r2SCAN run on tetragonal Pd2Na4O (I4/mmm) finished: mass per unit volume = 4.70 g/cc, energy above the convex hull of competing phases = 110 meV/atom, E_coh per atom = 2.74 eV per atom, DOS at E_F = 0.19 per eV per atom
r2SCAN run on hexagonal Zr3C2Bi (P6_3/mmc) finished: mass per unit volume = 8.33 g/cc, energy above the convex hull of competing phases = -11 meV/atom, E_coh per atom = 6.62 eV per atom, DOS at E_F = 0.32 per eV per atom
r²SCAN+rVV10 run on triclinic PdTl2As4Se6S2 (P-1) finished: mass per unit volume = 5.74 g/cc, E_coh per atom = 3.16 eV per atom
r²SCAN+rVV10 run on cubic SnRuFeZr (F-43m) finished: mass per unit volume = 9.58 g/cc, energy above the convex hull of competing phases = 148 meV/atom, E_coh per atom = 5.62 eV per atom, DOS at E_F = 0.00 per eV per atom
r2SCAN run on tetragonal AgBa2O4 (I4/mmm) finished: mass per unit volume = 6.56 g/cc, energy above the convex hull of competing phases = 43 meV/atom, E_coh per atom = 4.38 eV per atom, DOS at E_F = 0.09 per eV per atom
r²SCAN+rVV10 run on orthorhombic SnK2Cl2F2 (Pnma) finished: mass per unit volume = 3.03 g/cc, energy above the convex hull of competing phases = 23 meV/atom, E_coh per atom = 3.73 eV per atom
r²SCAN+rVV10 run on monoclinic Bi(IO3)(SO4) (bismuth iodate sulfate) (P2_1/c) finished: mass per unit volume = 6.08 g/cc, energy above the convex hull of competing phases = 11 meV/atom, E_coh per atom = 3.83 eV per atom
r2SCAN run on CeZr7O16 (P-4m2) finished: mass per unit volume = 4.85 g/cc, energy above the convex hull of competing phases = 78 meV/atom, E_coh per atom = 7.38 eV per atom
PBEsol run on trigonal Al2ScC2 (P-3m1) finished: mass per unit volume = 3.56 g/cc, energy above the convex hull of competing phases = 56 meV/atom, DOS at E_F = 0.21 per eV per atom
r²SCAN+U run on monoclinic RhVO4 (rhodium vanadate) (C2/m) finished: mass per unit volume = 4.95 g/cc, energy above the convex hull of competing phases = 23 meV/atom
r2SCAN run on ErPdHg (P-62m) finished: mass per unit volume = 12.62 g/cc, energy above the convex hull of competing phases = -15 meV/atom, DOS at E_F = 0.66 per eV per atom
r2SCAN run on tetragonal ZnMoTi2 (P4/mmm) finished: mass per unit volume = 6.80 g/cc, energy above the convex hull of competing phases = -14 meV/atom, E_coh per atom = 4.32 eV per atom, DOS at E_F = 0.92 per eV per atom